{"compound": "Cd2Mg2S3Se", "space_group": "Pmm2", "system": "Bi_Mg defect (next to 4 S), 12.5% Bi doping", "method": "DFT-LDA", "calculated gap between filled and empty levels [eV]": 0.000}
{"compound": "InGa3Al2N6", "space_group": "P3m1", "system": "C substituting for N (next to 1 Ga and 3 In), 16.7% C", "method": "HSEsol", "calculated gap between filled and empty levels [eV]": 0.000}
{"compound": "Cd2ZnHgSSe3", "space_group": "Pm", "system": "Sb_Se defect (next to 1 Cd, 2 Hg and 1 Zn), 1/12 substitution", "method": "GGA-PBEsol", "calculated gap between filled and empty levels [eV]": 0.000}
{"compound": "RuAl2", "space_group": "I4/mmm", "system": "neutral Ru_Al defect, 27-atom host supercell", "method": "r²SCAN", "calculated gap between filled and empty levels [eV]": 0.000}
{"compound": "SnSi3Ge4", "space_group": "P-43m", "system": "neutral Ge vacancy, 32-atom cell", "method": "GGA-PBEsol", "calculated gap between filled and empty levels [eV]": 0.000}
{"compound": "Sn2GeSSe5", "system": "Sb_Sn defect (next to 2 S and 4 Se) in a sheet, 1/6 substitution", "method": "HSE", "calculated gap between filled and empty levels [eV]": 0.412, "largest spin moment on one atom [μB]": 0.158}
{"compound": "ordered Si0.5Ge0.5", "space_group": "Cm", "system": "neutral Vac_Si defect (site 6 of 6), 36-atom host supercell", "method": "revPBE", "calculated gap between filled and empty levels [eV]": 0.000}
{"compound": "SiGe11", "space_group": "P3m1", "system": "Tl_Si defect, 1/4 substitution", "method": "revPBE", "remark": "doubtful: the moment doesn't fit the electron count, so bands are partly filled on this k-mesh", "calculated gap between filled and empty levels [eV]": 0.000}
{"compound": "ordered In0.5Ga0.5Se", "space_group": "P-3m1", "system": "Pb_In defect, doped with 25% lead and biaxially strained by -1.2% in the (0001) plane", "method": "DFT-LDA", "calculated gap between filled and empty levels [eV]": 0.000}
{"compound": "PbCl2-type ThS2", "system": "As_S defect (12-fold site), 1/16 substitution", "method": "HSE03", "calculated gap between filled and empty levels [eV]": 0.000}
{"compound": "15R-SiC", "system": "neutral Si_C defect (site 2 of 5), 40-atom host supercell", "method": "HSE06@PBE", "calculated gap between filled and empty levels [eV]": 1.138}
{"compound": "TiSn3S5Se3", "space_group": "P3m1", "system": "neutral Vac_S defect (site 1 of 5), 36-atom host supercell", "method": "DFT-LDA", "calculated gap between filled and empty levels [eV]": 0.184}
{"compound": "HfSnS4", "space_group": "P3m1", "system": "P substituting for S (site 3 of 4), 2.78% P", "method": "PBEsol0", "calculated gap between filled and empty levels [eV]": 1.419, "net spin moment of the cell [μB]": 1, "largest spin moment on one atom [μB]": 0.280}
{"compound": "In5AlAs6", "space_group": "Cm", "system": "neutral As_In defect (site 1 of 5), 36-atom host supercell", "method": "GGA-PBE", "calculated gap between filled and empty levels [eV]": 0.000}
{"compound": "CaSi2", "space_group": "P4332", "method": "PBE+D3", "calculated gap between filled and empty levels [eV]": 0.000}
{"compound": "ordered W0.5Mo0.5S2", "space_group": "P-6m2", "system": "Sb_Mo defect, (0001)-oriented, in-plane biaxial strain of +2%, 1 of 4 sites doped", "method": "HSE", "calculated gap between filled and empty levels [eV]": 0.000}
{"compound": "Mg3Cd3SeTe5", "space_group": "P3m1", "system": "Ga_Mg defect (site 2 of 3), 1/9 substitution", "method": "HSEsol", "calculated gap between filled and empty levels [eV]": 0.000}
{"compound": "sulphotsumoite (Bi3Te2S)", "method": "r²SCAN+D3(BJ)", "calculated gap between filled and empty levels [eV]": 0.000}
{"compound": "CuAu-ordered In0.5Ga0.5Sb", "space_group": "P-4m2", "system": "neutral Ga_Sb defect, 32-atom host supercell", "method": "DFT-LDA", "calculated gap between filled and empty levels [eV]": 0.000}
{"compound": "SnGeSeTe", "space_group": "R3m", "system": "Sb_Te defect, 1/7 substitution", "method": "GGA-PBEsol", "calculated gap between filled and empty levels [eV]": 0.000}
{"compound": "In3P2Sb", "space_group": "P2", "method": "GGA-PBEsol", "calculated gap between filled and empty levels [eV]": 0.032}
{"compound": "WMo3S6Se2", "space_group": "P3m1", "system": "As_S defect (site 4 of 6), 1/18 substitution", "method": "DFT-LDA", "calculated gap between filled and empty levels [eV]": 0.000}
{"compound": "AlGaNP", "space_group": "Pm", "system": "C_N defect (site 3 of 6), 16.7% C doping", "method": "PBE+D3", "calculated gap between filled and empty levels [eV]": 0.000}
{"compound": "Bi2Ti4O11", "space_group": "C2/m", "system": "P substituting for O (site 2 of 6), 4.55% P", "method": "LDA+U", "calculated gap between filled and empty levels [eV]": 0.301}